First-principles data

| crystal | symmetry | case | method | remark | result |
|---|---|---|---|---|---|
| KSrRhF6 | P312 | - | RS-DDH | - | theoretical minimum vertical band gap 7.388 eV |
| B20 manganese monogermanide | - | - | HSE | doubtful | lowest optical phonon frequency at Γ (imaginary shown as negative) 45.73 cm-1 |
| manganese disilicide (MnSi<sub>2</sub>) | P4/mmm, tetragonal | - | r²SCAN | doubtful: differences from other cells or methods may come from unequal k-meshes, smearings or other settings | lowest optical phonon frequency at Γ (imaginary shown as negative) 191.6 cm-1 |
| HfZrMo<sub>2</sub> | Fm-3m, cubic | - | r²SCAN | - | average electron speed at the Fermi level 4.430 10⁵ m/s; direction-averaged Drude plasma frequency 8.225 eV; product of resistivity and electron mean free path, averaged over directions 4.051 10⁻¹⁶ Ω m² |
| Ga5PAs4 | R3m | - | GGA-PBEsol | - | formation energy per atom -0.33 eV per atom |
| BSi<sub>2</sub>P | I-42d, tetragonal | - | MACE-MPA-0 (machine-learned potential) | - | Hill shear modulus 58.59 GPa; aggregate Young's modulus Y (VRH) 150.2 GPa; C11 167.2 GPa; C12 86.32 GPa; C13 87.18 GPa; C33 179.0 GPa |
| Ca2LaFeO6 | Fm-3m | - | r2SCANh | not the ground state | maximum spin magnetic moment on a single atom 2.804 Bohr magnetons |
| Ca10CuAg | I4/mmm | +1.2% biaxial strain in the (110) plane | GGA-PBEsol | - | lowest optical phonon frequency at Γ (imaginary shown as negative) 47.31 cm-1 |
| K<sub>2</sub>HgSnSe<sub>4</sub> | I-42m, tetragonal | at 4 GPa | HSE | - | theoretical minimum vertical band gap 2.544 eV |
| In<sub>5</sub>NP<sub>4</sub> | I-4, tetragonal | - | PET-OMAD-S (machine-learned potential) | - | C44 44.58 GPa; Poisson's ratio (Voigt–Reuss–Hill average) 0.306; Vickers hardness (empirical model) 4.985 GPa; longitudinal sound velocity v<sub>l</sub> (polycrystalline) 4.800 km/s; S-wave velocity of the polycrystalline material 2.536 km/s; Debye temperature Θ<sub>D</sub> from the average sound velocity 296.7 K |
| Y4ZrTa3As4 | C2/m | - | r²SCAN | - | V/N 20.9 A^3/atom |
| SrCaAuP | F-43m, cubic | - | LDA | - | CBM effective mass 0.12 m_e |
| WC-type ruthenium monoboride | - | - | r²SCAN | - | V/N 10.1 A^3/atom |
| KRb2Sc3Te6 | Cm, #8 | - | GGA-PBEsol | - | S-wave velocity of the polycrystalline material 1.985 km/s; Debye temperature Θ<sub>D</sub> from the average sound velocity 205.8 K |
| TiZrSnS<sub>6</sub> | Cm, monoclinic | under biaxial strain of -0.8% in the (001) plane | r2SCAN+D3(BJ) | without LO-TO splitting | highest Γ-point phonon frequency 365 cm-1 |
| CuZn<sub>2</sub>Al | Pmmn, orthorhombic | - | optB86b-vdW | - | V/N 14.1 A^3/atom |